Calculations on oxygen on Rh(111) at +0.7% strain with r2SCAN (four layers) yield an adsorption energy of atomic oxygen at 1/4 monolayer coverage of -2.11 eV and a perpendicular O vibrational frequency at 1/4 ML of 467 cm⁻¹.